Computed values

| Formula | System | Theory | Remark | Distance from Ti to its nearest neighbor [Å] |
|---|---|---|---|---|
| interstitial Ti in organosilicate glass (SiCOH) with CH2 making up a quarter of the inter-silicon bridges | q = +1, average of the lowest-energy sites of the cells | DFT-r2SCAN | this method missed its lab check; the glass is a bond-switching model | 1.74 |